Simulation summary

non-SCC DFTB (tight binding) predicts that 6H-SiC (P63mc) (started as P63mc (form 1)) (remark: doubtful: it includes the strain energy of another functional's geometry) has an energy relative to the P3m1 structure of -734.1 meV/atom.